DFT results

r2SCAN predicts that Ti3ZnC2 (P63/mmc) has an E_form of -0.77 eV per atom.

r2SCAN predicts that BaZnO (Cmcm) has a mean atomic volume of 20.7 Å3/atom.

r2SCAN gives trigonal GaSc2O4 (P-3) a mean atomic volume of 12.1 Å3/atom.

r²SCAN+rVV10 gives RhNb2O7 (Pnma) a mass density of 5.80 g/cc, an energy relative to the most stable decomposition products of 56 meV atom⁻¹ and a cohesive energy per atom of 6.23 eV per atom.

r2SCAN predicts that Co3WN5 (Cm) has a magnetic moment per atom of 0.00 μ_B/atom.

r2SCAN gives monoclinic NbAl2O5 (P2_1/c) a mass density of 4.88 g/cc, an energy relative to the most stable decomposition products of 47 meV atom⁻¹ and a cohesive energy per atom of 6.54 eV per atom.

When Nb2O5 (phase not stated) is measured, the formation enthalpy is -463.2 kcal/mol (298 K). r2SCAN predicts that Nb2O5 (C2) has an E_form of -2.54 eV per atom.

r2SCAN gives cubic NbMgAcBaO6 (F-43m) a magnetic moment per atom of 0.00 μ_B/atom.

r2SCAN predicts that orthorhombic CoMn2Y (Cmcm) has a highest magnetic moment on any atom of 3.65 μ_B, a saturation magnetization of 0.00 T, a magnitude of the spin polarisation P at the Fermi energy of 0.00 % and an energy by which FM order is favored over the best competing order of -116 meV per magnetic atom.

r²SCAN+rVV10 gives monoclinic AlRu3Sb4 (Pm) an E_form of -0.30 eV per atom.

r²SCAN+rVV10 gives tetragonal Mn2Be2Zn2Ba2As2Te5 (I-4m2) a highest magnetic moment on any atom of 3.93 μ_B, a saturation magnetization of 0.00 T and an energy by which FM order is favored over the best competing order of -451 meV per magnetic atom.

r²SCAN+rVV10 gives monoclinic TeS5 (C2) an E_form of 0.05 eV per atom.

r2SCAN gives Sr2CoSe4 (Pbcm) a mean atomic volume of 26.0 Å3/atom.

r2SCAN predicts that monoclinic Al2CaF8 (P2_1/m) has a magnetic moment per atom of 0.00 μ_B/atom.

r2SCAN gives orthorhombic Ni2FeV3Si3 (Amm2) a highest magnetic moment on any atom of 1.99 μ_B, a saturation magnetization of 0.00 T, a magnitude of the spin polarisation P at the Fermi energy of 0.00 % and an energy by which FM order is favored over the best competing order of -10 meV per magnetic atom.

r2SCAN predicts that rhombohedral Mn3Ti2Zr3 (R3m) has an E_form of -0.05 eV per atom.

r²SCAN+U gives monoclinic FeCoNiCuO4 (P2/c) a highest magnetic moment on any atom of 3.86 μ_B, a saturation magnetization of 0.00 T and an energy by which FM order is favored over the best competing order of -68 meV per magnetic atom.

HSE06 gives triclinic VCu3O6 (P-1) a theoretical E_gap of 2.33 eV.

r²SCAN+rVV10 predicts that triclinic TeSO (P-1) has a mean atomic volume of 21.0 Å3/atom.

r²SCAN+rVV10 gives tetragonal IrO7N2 (P4_2/mnm) a mean atomic volume of 14.2 Å3/atom.

r2SCAN predicts that monoclinic HfMg4N4 (C2/m) (spin-restricted) has a mass density of 4.66 g/cc and a cohesive energy per atom of 4.75 eV per atom.

HSE06 gives rhombohedral Mg2NF (R-3m) a theoretical min. direct gap of 2.04 eV.

r²SCAN+rVV10 gives tetragonal Sn4O9P2 (I-42m) a theoretical min. direct gap of 2.42 eV.

r2SCAN predicts that a (201) slab of tetragonal PtPd6Mg2 (P4_2/mnm) has a γ_surf of 1.54 J/m2.

r²SCAN+rVV10 predicts that cubic SmNa3Sb2 (Ia-3) has an E_form of -0.79 eV per atom.

r2SCAN predicts that cubic MnCo3N4 (P-43m) has a mass density of 6.24 g/cc, an energy relative to the most stable decomposition products of 104 meV atom⁻¹, a cohesive energy per atom of 4.62 eV per atom and a DOS(E_F) of 0.40 per eV per atom.

r2SCAN gives tetragonal Ta3YN6 (I4/mmm) a mass density of 9.26 g/cc, an energy relative to the most stable decomposition products of 272 meV atom⁻¹, a cohesive energy per atom of 6.84 eV per atom and a DOS(E_F) of 0.14 per eV per atom.

r2SCAN predicts that monoclinic Be23Si5N22 (Pm) has an energy relative to the most stable decomposition products of 40 meV atom⁻¹ and a cohesive energy per atom of 5.57 eV per atom.

HSE06 gives monoclinic AgLi2SiO4 (C2/c) a mean atomic volume of 11.1 Å3/atom.

r2SCAN predicts that triclinic GeRu2O5 (P-1) (spin-restricted) has an E_form of -1.15 eV per atom.

r²SCAN+rVV10 gives tetragonal In4Fe2Zn3Te12 (I-42m) a magnetic moment per atom of 0.00 μ_B/atom.

r2SCAN gives BaZn2S3 (P42/mnm) a magnetic moment per atom of 0.00 μ_B/atom.